Computed values

With r2SCAN, we obtain for an H atom (neighbours Zn at 1.80 Å (which has 3 O), Ga at 1.84 Å (4 O), In at 2.13 Å (5 O); nearest O at 2.54 and 2.66 Å) at an O vacancy holding one H (charge +1; as H on metal; the missing O was bonded to 1 In, 1 Ga and 1 Zn; nearest metals Ga at 1.8 Å, Zn at 1.9 Å, In at 2.2 Å, Zn at 3.2 Å and Ga at 3.2 Å) in amorphous InGaZnO₄ quenched at 270 K/ps (remark: such values missed their lab check, which had only other elements; a learned potential made the glass) a quadrupole coupling C_Q of ²H of -0.037 MHz and a field-gradient asymmetry η of 0.58.